SrBa₃Si₂ (Pmc2₁, No. 26), 300 K | DFT-r2SCAN | wavenumber below which modes carry 50% of the heat in a polycrystal with 100 nm grains: 33 cm^-1 | wavenumber below which modes carry 90% of the heat in a polycrystal with 100 nm grains: 89 cm^-1
Al₂CuAgSe₄ (I-42m, No. 121), 300 K | DFT-r2SCAN | wavenumber below which modes carry 50% of the heat in a polycrystal with 100 nm grains: 74 cm^-1 | wavenumber below which modes carry 90% of the heat in a polycrystal with 100 nm grains: 168 cm^-1
As₂TeSe₆ (C2/m, No. 12), 300 K | r2SCAN+rVV10 | wavenumber below which modes carry 50% of the heat in a polycrystal with 100 nm grains: 43 cm^-1 | wavenumber below which modes carry 90% of the heat in a polycrystal with 100 nm grains: 115 cm^-1
NbGaBa₂O₆ (Fm-3m, No. 225), 600 K | DFT-r2SCAN | wavenumber below which modes carry 50% of the heat in a polycrystal with 100 nm grains: 95 cm^-1 | wavenumber below which modes carry 90% of the heat in a polycrystal with 100 nm grains: 333 cm^-1